r2SCAN ΔSCF run on InGaZnO₄ (amorphous), O atom (of a hydroxyl; neighbours Ga at 1.85 Å (which has 4 O), Ga at 2.01 Å (6 O); H at 1.006 Å; 1.01 Å from the defect) at interstitial H (charge -1; as a hydroxyl; nearest metals Ga at 2.2 Å, Ga at 2.5 Å, Ga at 2.7 Å, Zn at 2.8 Å and In at 3.0 Å) (remark: a learned potential made the glass; metals trap two of the electrons, and in HSE06 such forms are almost never as stable as charge +1; includes a lasting rearrangement of the glass; without the cell's charged background, about 0.2 eV higher per unit of positive charge) finished: O 1s BE shift vs. mean O BE of the defect-free film = 0.23 eV
HSE06 ΔSCF on r2SCAN geometries run on alpha-quartz silicon(IV) oxide, silicon-site antimony (SbSi), charge -1, atom: O with 1 Si at 1.58 Å and 1 Sb at 2.08 Å, 2.1 Å from the defect (remark: such values missed their lab check) finished: O 1s BE shift vs. pristine crystal = -3.20 eV
PBEsol ΔSCF on r2SCAN+rVV10 geometries run on hydroxylated α-Al2O3(0001), with 15.3 bridging OH per nm², O atom (in C10H14IrO4; bonded to C and Ir; O-C 1.29 Å, O-Ir 2.05 Å) of the adsorbed product of the step O-H* + Ir(acac)3 → O-Ir(acac)2* + Hacac, coverage 0.73 per nm² (remark: not checked against measurements; the product may have lower forms) finished: core-level O 1s binding-energy shift (relative to O bonded to C and Ir in gaseous Ir(acac)3) = -1.16 eV
r2SCAN ΔSCF run on Ga₂O₃ (amorphous), O atom (of a hydroxyl; neighbours Ga at 1.85 Å (which has 4 O), Ga at 2.16 Å (5 O); H at 0.985 Å; 0.99 Å from the defect) at an O vacancy holding two H (charge +2; as one H on metal and a hydroxyl; the missing O was bonded to 3 Ga; nearest metals Ga at 1.8 Å, Ga at 1.8 Å, Ga at 2.6 Å, Ga at 3.1 Å and Ga at 3.5 Å) (remark: a learned potential made the glass; without the cell's charged background, about 0.2 eV higher per unit of positive charge) finished: O 1s BE shift vs. mean O BE of the defect-free film = 1.29 eV